rhombohedral Nb3VS8 (space group R-3m, #166) by HSE06 -> calculated band gap Eg 0.00 eV